Computed values

Within rev-vdW-DF2, the band of the symmetric C-H stretch of CH3 bonded to Si (2 modes per cell) at the reacting site after the step O-H* + SiMe3(NC4H8) → O-SiMe2(NC4H8)* + CH4 on a-SiO₂ with 4.1 surface OH sites per nm² (simulation cell of 1.5 nm²) (remark: such values missed their lab check in r2SCAN+rVV10; one small patch, and a learned potential made the glass; the product may have lower forms) is found to have a harmonic freq. (intensity-weighted avg.) of 2943 cm⁻¹.